Calculated properties

At the r2SCAN meta-GGA level, hexagonal Y5Ge3 (space group P63/mcm, #193) shows an atomic volume of 25.2 Å3/atom.
At the G0W0@r2SCAN level, rhombohedral BFO (start: r²SCAN) shows a G0W0 quasiparticle band gap (r2SCAN starting point) of 2.85 eV, a spin-conserving E_g^dir (G0W0/r²SCAN) of 2.91 eV, a CBM exchange splitting ΔE_ex (G₀W₀/r²SCAN) of 0.00 eV and an energy separation between the spin-up and spin-down valence band maxima in single-shot GW starting from r2SCAN of 0.00 eV.
According to r2SCAN meta-GGA, monoclinic Fe5B2(100) (space group C2/c, #15) has a surface energy of 2.60 J/m2.
At the r2SCAN meta-GGA level, cubic La3CdO (space group Pm-3m, #221) shows a ρ_calc of 6.90 g/cm³, an energy above the convex hull of competing phases of -31 meV/atom, a cohesive energy per atom of 4.56 eV atom⁻¹ and an electronic density of states at the Fermi level N(E_F) of 0.66 per eV per atom.
According to r2SCAN meta-GGA, triclinic CaAl2Si6O16 (space group P1, #1) has a calculated band-gap energy of 5.72 eV.
At the DD-r2SCANH level, orthorhombic Ca3VN3 (space group Cmcm, #63) shows a calculated band-gap energy of 2.07 eV.
According to r2SCAN meta-GGA, the (110) surface of orthorhombic ZnF2 (zinc difluoride) (space group Pbcn, #60) has a valence band maximum below the vacuum level of 8.53 eV.
According to Meep, on r2SCAN with the gap of HSE06, lakargiite (calcium zirconium oxide) has a wire-grid PER at 193 nm of 14.8 dB and a wire-grid transmittance T at λ = 193 nm of 23 %.
At the HSE06 hybrid DFT level, orthorhombic Hg2ZnSe3 (space group Imm2, #44) shows a calculated E_g^dir of 0.51 eV and a bandgap calculated with spin–orbit coupling (SOC) of 0.41 eV.
According to HSE06+D3, monoclinic InSe2 (space group C2/m, #12) has a net magnetic moment μ of 0.00 μB per atom.
At the r2SCAN+rVV10 level, monoclinic HfZrSeS5 (space group Pm, #6) shows a ρ_calc of 4.96 g/cm³, an energy above the convex hull of competing phases of 10 meV/atom and a cohesive energy per atom of 5.23 eV atom⁻¹.
According to DFT (PBEsol), CaPbTi2O6 (space group Amm2) has an atomic volume of 12.4 Å3/atom.